Calculations on Ag4 Al2 Mg1 in I4/mmm, tetragonal with r2SCAN meta-GGA yield an imaginary part of the dielectric constant due to interband transitions at 0.5 eV of 49, an imaginary part of the dielectric constant due to interband transitions at 0.75 eV of 33, an imaginary part of the dielectric constant due to interband transitions at 1 eV of 23, an imaginary part of the dielectric constant due to interband transitions at 1.25 eV of 18, an imaginary part of the dielectric constant due to interband transitions at 1.5 eV of 20 and an imaginary part of the dielectric constant due to interband transitions at 2 eV of 24.

Calculations on Sb2 Sc1 Zr1 in I4$_1$/amd, tetragonal with r²SCAN+rVV10 yield an imaginary part of the dielectric constant due to interband transitions at 3 eV of 15 and an imaginary part of the dielectric constant due to interband transitions at 5 eV of 10.

Calculations on Sc3RuPd2 in P4/mmm with r2SCAN meta-GGA yield an imaginary part of the dielectric constant due to interband transitions at 3 eV of 8.4 and an imaginary part of the dielectric constant due to interband transitions at 5 eV of 12.

With r2SCAN meta-GGA, we obtain for Au1 Ca2 N1 Sr1 in P4/mmm, tetragonal an imaginary part of the dielectric constant due to interband transitions at 3 eV of 4.8 and an imaginary part of the dielectric constant due to interband transitions at 5 eV of 5.5.